Calculated properties

amorphous-phase InGaZnO4, In atom (neighbours O at 1.99, 2.04, 2.06 and 2.14 Å; nearest metal Zn at 3.09 Å; 2.47 Å from the defect) at an O vacancy (charge +2; the missing O was bonded to 2 In and 1 Ga; nearest metals In at 2.3 Å, In at 2.5 Å, Ga at 3.0 Å, In at 3.2 Å and Ga at 3.4 Å)
functional: r2SCAN ΔSCF
remark: not checked against measurements; a learned potential made the glass; without the cell's charged background, about 0.2 eV higher per unit of positive charge
indium 3d core-level binding energy minus its mean value in the film without defects: 0.71 eV